DFT results

gaseous ZrI / PBE0-D3(BJ) (remark: spin-orbit coupling is treated only roughly) / quartet-to-broken-symmetry-doublet energy difference 26.2 kJ mol⁻¹
gaseous TaH2 / ωB97M-V//PBE0-D3(BJ) / quartet-to-broken-symmetry-doublet energy difference 15.0 kJ mol⁻¹